Simulation summary

r2SCAN gives tetragonal Ca1 Cu5 In1 (space group I-4m2, #119) a plasma frequency ωp of 4.82 eV, a √⟨v_F²⟩ of 6.31 ×10⁵ m/s, a resistivity–mean free path product (ρλ) of 14.9 ×10⁻¹⁶ Ω m², a ħω_p,min of 4.37 eV, a maximum Drude plasma frequency of 5.03 eV and a figure of merit ρλ along the optimal transport axis of 13.8 ×10⁻¹⁶ Ω m².

r2SCAN gives tetragonal Mg1 Ni7 Sb2 (space group I4/mmm, #139) a plasma frequency ωp of 4.19 eV, a √⟨v_F²⟩ of 3.47 ×10⁵ m/s, a resistivity–mean free path product (ρλ) of 12.1 ×10⁻¹⁶ Ω m², a ħω_p,min of 4.15 eV, a maximum Drude plasma frequency of 4.27 eV and a figure of merit ρλ along the optimal transport axis of 11.7 ×10⁻¹⁶ Ω m².

r2SCAN predicts that orthorhombic Ga1 Mg14 Zr1 (space group Amm2, #38) has a plasma frequency ωp of 3.95 eV, a √⟨v_F²⟩ of 5.26 ×10⁵ m/s, a resistivity–mean free path product (ρλ) of 18.2 ×10⁻¹⁶ Ω m², a ħω_p,min of 3.56 eV, a maximum Drude plasma frequency of 4.15 eV and a figure of merit ρλ along the optimal transport axis of 17.1 ×10⁻¹⁶ Ω m².

r2SCAN predicts that orthorhombic Ga3 Sc2 Sn3 (space group Pmmm, #47) has a plasma frequency ωp of 5.94 eV, a √⟨v_F²⟩ of 8.54 ×10⁵ m/s, a resistivity–mean free path product (ρλ) of 12.8 ×10⁻¹⁶ Ω m², a ħω_p,min of 5.04 eV, a maximum Drude plasma frequency of 6.39 eV and a figure of merit ρλ along the optimal transport axis of 11.5 ×10⁻¹⁶ Ω m².